DFT results

[DFT (LDA)] tetragonal TaTiRu2 (P4/mmm), +3% biaxial (100) strain at constant perpendicular cell length: near-Fermi-level density of states (DOS, window half-width ≈ 0.2 eV) = 0.853 states/eV per atom, strain energy per atom = 45.79 meV/atom, average in-plane stress (tensile positive) = 15.60 GPa